{"formula": "the reaction CH3C(CH2)CHC(CH3)CH2O* → dmpd* + O* on Ru(0001)", "case": "dmpd: 2,4-dimethylpentadienyl", "xc": "non-spin-polarized r²SCAN+rVV10//rev-vdW-DF2 in VASP", "remark": "the same calculation in rev-vdW-DF2 missed its lab check; these minima needn't be the lowest", "ETS − E_min, with min the local minimum just before the transition state [eV]": 0.699, "barrier of the reverse reaction from the nearest minimum on the product side of the transition state [eV]": 1.625}